reduced-density amorphous InGaZnO₄ (ρ = 5.53 g cm⁻³), O atom (bonded to 4 Zn; 3.17 Å from the defect) at an O vacancy holding two H (charge +2; as one H on metal and a hydroxyl; the missing O was bonded to 4 In; nearest metals In at 2.3 Å, In at 2.3 Å, In at 2.3 Å, In at 2.6 Å and Ga at 3.6 Å)
functional: r2SCAN
remark: such values missed their lab check; a learned potential made the glass; the sign means little, as η is near 1
quadrupole coupling C_Q of ¹⁷O: -2.24 MHz
field-gradient asymmetry η: 0.94